Calculated properties

With DFT-r2SCAN, we obtain for Ag$_2$ZnSiSSe$_3$ (Cm) (+2.4% biaxial strain parallel to (001), zero out-of-plane strain) an average nearest-neighbor distance ⟨d$_{NN}$⟩ of 2.359 Å, a shortest Se–X distance (X in the first shell) of 2.256 Å and a longest Se–neighbour distance in the first coordination sphere of 2.781 Å. Calculations on ZnScAlSe2Te2 (C2) with PET-MAD-S 1.6 (machine-learned potential) (remark: without LO-TO splitting) yield an ω$_{max}$(Γ) of 337 1/cm. With DFT-HSE06, we obtain for Yb2CN2Cl2 (C2/m) (remark: 4f levels left out) a computed lowest direct band-gap energy E$_{dir}$ of 6.286 eV and a m$_h$* (harmonic average over directions) of 1.341 m_e. With DFT-r2SCAN, we obtain for C20H8Br2Mn2O8S2 (P-1) an average electron effective mass of 3.69 m_e.